| compound | space group | method | remark | result |
|---|---|---|---|---|
| Ba2Ir2BGe2 | C2/m | PET-OMAD-S (machine-learned potential) | - | Hill-averaged shear modulus GH 29.90 GPa; Young's modulus (Voigt–Reuss–Hill average) 75.94 GPa; VRH Poisson's ratio 0.270; vL (polycrystal) 3.324 km/s; polycrystalline transverse sound velocity 1.866 km/s; Debye temperature from elastic wave velocities 218.9 K |
| ScPdCu3Ni | R3m | PET-OMat-S (machine-learned potential) | - | Hill-averaged shear modulus GH 56.91 GPa; Young's modulus (Voigt–Reuss–Hill average) 150.5 GPa; highest zone-center phonon frequency of the computed cell 343.4 cm^-1; mixing energy relative to ScPdNi4 and ScPdCu4 in the F-43m structure -18.45 meV atom⁻¹; VRH Poisson's ratio 0.323; vL (polycrystal) 5.146 km/s |
| InGaSSe | Pmn21 | r2SCAN meta-GGA | doubtful: it relaxed to a cell whose proportions differ from the given one's by over 8% | Hill-averaged shear modulus GH 17.52 GPa; Young's modulus (Voigt–Reuss–Hill average) 41.88 GPa; VRH Poisson's ratio 0.195; vL (polycrystal) 3.067 km/s; polycrystalline transverse sound velocity 1.887 km/s |
| Cu4CoSi2S7 | C2 | r2SCAN meta-GGA | not the ground state | Hill-averaged shear modulus GH 39.50 GPa; Young's modulus (Voigt–Reuss–Hill average) 103.2 GPa; max. atomic spin moment ms 2.308 Bohr magnetons; VRH Poisson's ratio 0.307; vL (polycrystal) 5.931 km/s; polycrystalline transverse sound velocity 3.131 km/s |
| Ba2Au5Ag5 | Pmmm | MACE-MPA-0 (machine-learned potential) | - | Hill-averaged shear modulus GH 22.31 GPa; Young's modulus (Voigt–Reuss–Hill average) 59.87 GPa; VRH Poisson's ratio 0.342 |
| In4Ga3Te6Se | P-1 | MACE-MPA-0 (machine-learned potential) | - | Hill-averaged shear modulus GH 18.15 GPa; Young's modulus (Voigt–Reuss–Hill average) 47.04 GPa; VRH Poisson's ratio 0.296; vL (polycrystal) 3.138 km/s; polycrystalline transverse sound velocity 1.689 km/s; Debye temperature from elastic wave velocities 184.4 K |
| YCu2Zn | Pnma | MACE-MPA-0 (machine-learned potential) | - | Hill-averaged shear modulus GH 30.58 GPa; Young's modulus (Voigt–Reuss–Hill average) 81.37 GPa; VRH Poisson's ratio 0.330; vL (polycrystal) 4.218 km/s; polycrystalline transverse sound velocity 2.123 km/s; Debye temperature from elastic wave velocities 274.5 K |
| Ba3Sr2CaO6 | C2 | rigid-ion Morse (force field) | - | Hill-averaged shear modulus GH 36.10 GPa; Young's modulus (Voigt–Reuss–Hill average) 92.04 GPa; highest zone-center phonon frequency of the computed cell 459.3 cm^-1; mixing energy relative to Sr5CaO6 and Ba5CaO6 in the C2/m structure 9.581 meV atom⁻¹; VRH Poisson's ratio 0.275; vL (polycrystal) 4.600 km/s |
| SrRu2O6 | P-31m | DFT (PBEsol) | - | Hill-averaged shear modulus GH 38.80 GPa; Young's modulus (Voigt–Reuss–Hill average) 103.1 GPa; single-crystal elastic constant C11 221.5 GPa; single-crystal elastic constant C12 137.9 GPa; single-crystal elastic constant C13 60.26 GPa; single-crystal elastic constant C33 90.78 GPa |
| MgZnSe2 | I-42d | PET-OMat-S (machine-learned potential) | - | Hill-averaged shear modulus GH 21.14 GPa; Young's modulus (Voigt–Reuss–Hill average) 55.57 GPa; single-crystal elastic constant C11 68.17 GPa; single-crystal elastic constant C12 41.05 GPa; single-crystal elastic constant C13 41.17 GPa; single-crystal elastic constant C33 66.62 GPa |
| MgZnSiO4 | P2/m | DFT (PBEsol) | - | Hill-averaged shear modulus GH 90.30 GPa; Young's modulus (Voigt–Reuss–Hill average) 224.8 GPa; highest zone-center phonon frequency of the computed cell 816.7 cm^-1; VRH Poisson's ratio 0.245; vL (polycrystal) 7.474 km/s; polycrystalline transverse sound velocity 4.345 km/s |
| Ti4RuAlN2 | P-6m2 | PET-OMAD-S (machine-learned potential) | - | Hill-averaged shear modulus GH 69.87 GPa; Young's modulus (Voigt–Reuss–Hill average) 185.8 GPa; single-crystal elastic constant C11 326.2 GPa; single-crystal elastic constant C12 108.2 GPa; single-crystal elastic constant C13 108.9 GPa; single-crystal elastic constant C33 332.3 GPa |
| YAu5 | F-43m | SevenNet-l3i5 (machine-learned potential) | - | Hill-averaged shear modulus GH 23.44 GPa; Young's modulus (Voigt–Reuss–Hill average) 66.09 GPa; single-crystal elastic constant C11 141.2 GPa; single-crystal elastic constant C12 112.0 GPa; single-crystal elastic constant C44 32.23 GPa; VRH Poisson's ratio 0.409 |
| SrOs2O6 | P-31m | SevenNet-l3i5 (machine-learned potential) | - | Hill-averaged shear modulus GH 29.06 GPa; Young's modulus (Voigt–Reuss–Hill average) 77.96 GPa; single-crystal elastic constant C11 175.1 GPa; single-crystal elastic constant C12 109.6 GPa; single-crystal elastic constant C13 46.55 GPa; single-crystal elastic constant C33 79.56 GPa |
| TaNbS5 | C2 | PET-OMAD-S (machine-learned potential) | - | Hill-averaged shear modulus GH 29.36 GPa; Young's modulus (Voigt–Reuss–Hill average) 70.95 GPa; highest zone-center phonon frequency of the computed cell 442.9 cm^-1; mixing energy relative to Ta2S5 and Nb2S5 in the C2/c structure -0.947 meV atom⁻¹; VRH Poisson's ratio 0.208; vL (polycrystal) 3.966 km/s |
| PtCo8 | I4/mmm | PET-OMat-S (machine-learned potential) | - | Hill-averaged shear modulus GH 93.16 GPa; Young's modulus (Voigt–Reuss–Hill average) 236.2 GPa; single-crystal elastic constant C11 324.1 GPa; single-crystal elastic constant C12 54.31 GPa; single-crystal elastic constant C13 132.0 GPa; single-crystal elastic constant C33 238.9 GPa |